{"formula": "DyPt₂Si₂ (201) surface", "sg": "#129", "xc": "r²SCAN", "work function φ [eV]": 4.10}